Σ93 (825)[11-2] symmetric tilt grain boundary in fcc Al | r2SCAN | largest interstitial void radius, measured to the nearest nucleus: 2.28 Å
beta-Si3N4 (P63/m), C on N's site, on the N site with 3 Si neighbours at a mean 1.73 Å, net spin 0 μB at charge +1 and 1 μB at charge 0 | DD-r2SCAN | mass-weighted lattice relaxation ΔQ between the +1 and 0 charge states: 3.39 amu^½ Å | maximum displacement of any atom between the q = +1 and q = 0 geometries: 0.62 Å
free-standing (111) slab of polar orthorhombic (Pca21) ZrO₂ with 3 cation layers, without surface passivation, polar axis along [001] | r2SCAN+rVV10 (remark: not checked against measurements; includes the effect of the field from its faces' net charge) | excess stress per surface in the direction of the 7.17 Å cell edge (positive values tensile): 3.10 N/m | half the slab's total excess 2D stress perpendicular to the 7.17 Å lattice vector (tensile positive): 2.44 N/m | magnitude of the excess shear stress per face along the 7.17 Å cell edge: 0.27 N/m
H atom adsorbed on the clean Ti(0001) surface, areal density of adsorbates: 0.84 nm⁻² | r2SCAN+rVV10 (remark: this method missed its lab check; the slab's magnetism is unchecked; the slab's magnetism is probably much exaggerated) | adsorption energy, defined as E(adsorbate/surface) − E(surface) − E(free adsorbate): -3.54 eV | ΔE_ads relative to ½ H₂(g): -1.21 eV
amorphous In₂O₃, In atom (bonded to 5 O at 2.06 to 2.24 Å), defect-free, melt-quenched sample 2 | r2SCAN (remark: such values missed their lab check, which had only other elements; a learned potential made the glass) | ¹¹⁵In NQCC (C_Q): 181 MHz | electric-field-gradient (EFG) asymmetry η: 0.28
pristine Mo(110), ordered monolayer of the carboxylic acid C13H10O2 (R-COOH → RCOO* + ½ H2, R = biphenyl-4-yl) | rev-vdW-DF2 (remark: this kind of calculation missed its lab check; at one density or more, a carboxylate has bent over, and binds through its carbon too) | most stable coverage by energy per molecule (among 3.58, 4.09 and 4.77): 3.58 molecules/nm²
gaseous SbH2(NEtMe)⁻, doublet, anion of: (ethylmethylamido)dihydridoantimony | ωB97X-D3(BJ) (remark: the ion is at best metastable) | shortest Sb–H bond length (central atom to ligand): 1.718 Å | maximum centre-to-ligand Sb–H distance: 1.819 Å | Sb–N distance: 2.301 Å | θ_H-Sb-H: 85 deg | smallest angle subtended at antimony by its hydrogen and nitrogen neighbours: 81 deg | θ_max(H–Sb–N): 141 deg
perovskite phase of BaZrO₃, (001) thin film, -3% in-plane biaxial strain, I4/mcm, pseudocubic setting with a ≤ b, single domain, clamped cell, 0 K | PBEsol (remark: not checked against measurements) | out-of-plane ε_r between E = −1 and +1 MV/cm: 75.3 | out-of-plane ΔP at 1 MV/cm: 6.58 μC/cm² | energy density ∫E dP on charging to 1 MV/cm along the surface normal: 3.17 J/cm³
gaseous YCp2(SiH3) | PBE0-D3(BJ) | smallest Y-C interatomic distance, central atom to ligand: 2.606 Å | maximum Y-C distance between the central atom and its ligands: 2.618 Å | coordination bond length Y-Si, central atom to ligand: 2.911 Å | IAO charge on the central Y: 1.20 e | Bader charge of the central Y atom: 1.90 e
Cp adsorbates on Mo₃Si(110) with Si termination, surface cell area 2.03 nm² | r2SCAN+rVV10//rev-vdW-DF2 (remark: not checked against measurements) | adsorbate formation energy averaged over the layer, 0.5 nm⁻², with chemical potentials set by CH₄(g) and H₂(g): 5.88 eV | adsorbate formation energy averaged over the layer, 1.5 nm⁻², with chemical potentials set by CH₄(g) and H₂(g): 5.92 eV | adsorbate formation energy averaged over the layer, 2.0 nm⁻², with chemical potentials set by CH₄(g) and H₂(g): 5.93 eV | adsorbate formation energy averaged over the layer, 2.5 nm⁻², with chemical potentials set by CH₄(g) and H₂(g): 5.96 eV | adsorbate formation energy averaged over the layer, 3.0 nm⁻², with chemical potentials set by CH₄(g) and H₂(g): 6.04 eV | adsorbate formation energy averaged over the layer, 3.4 nm⁻², with chemical potentials set by CH₄(g) and H₂(g): 6.12 eV
N at the (221)[11̄0] Σ9 STGB of fcc Cu, interstitial, 5.21 solute atoms/nm² | r2SCAN | minimum N-Cu distance: 2.01 Å | smallest distance between two N atoms: 2.53 Å | q_Bader(N solute): -1.08 e | grain boundary expansion relative to the clean boundary, measured along the boundary normal: 0.14 Å
hydroxylated monoclinic HfO₂(1̄11) with 2.3 terminal OH, 2.3 bridging OH and 2.3 H₂O per nm², with NF₃ adsorbed, not dissociated, surface concentration 0.76E14 cm-2 | ωB97M-V//r2SCAN+rVV10 (remark: not checked against measurements; at best metastable, as a reacted form is lower in r2SCAN+rVV10) | adsorption energy, defined as E(adsorbate/surface) − E(surface) − E(free adsorbate): -0.44 eV
the gas-phase reaction Ta(OEt)5 + H2S → Ta(OEt)4(SH) + EtOH | CCSD(T)//PBE0-D3(BJ) (remark: not checked against measurements) | enthalpy change of the reaction at 298 K: 24.6 kJ/mol
amorphous InGaZnO₄, Zn atom (bonded to 4 O; 2.93 Å from the defect) at an O vacancy (charge 0; the missing O was bonded to 2 In and 2 Ga; nearest metals In at 1.6 Å, Ga at 2.0 Å, Ga at 2.4 Å, In at 2.6 Å and Zn at 2.9 Å) | LAK on r2SCAN geometries (remark: such values missed their lab check; a learned potential made the glass) | C_Q (e²qQ/h) of ⁶⁷Zn: 30.6 MHz
oxidative addition reaction Co(CO)₃ + H₂O → CoH(OH)(CO)₃ in the gas phase | transition-state theory with Eckart tunneling on ωB97M-V//ωB97X-D3(BJ) (remark: this method missed its lab check on rates; may be far slower at low pressure) | log10 of the high-pressure-limit rate constant (cm³ molecule⁻¹ s⁻¹) at 100 °C: -26.4 | log10 of the high-pressure-limit rate constant (cm³ molecule⁻¹ s⁻¹) at 200 °C: -23.5 | log10 of the high-pressure-limit rate constant (cm³ molecule⁻¹ s⁻¹) at 300 °C: -21.5 | log10 of the high-pressure-limit rate constant (cm³ molecule⁻¹ s⁻¹) at 400 °C: -20.1
bimolecular gas-phase exchange IrF₆ + SiH₂Cl₂ → IrClF₅ + SiH₂ClF | PBE0-D3(BJ)//ωB97X-D3(BJ) (remark: not checked against measurements; strong spin-orbit coupling is left out) | ΔH of reaction at 298 K: -77.1 kJ/mol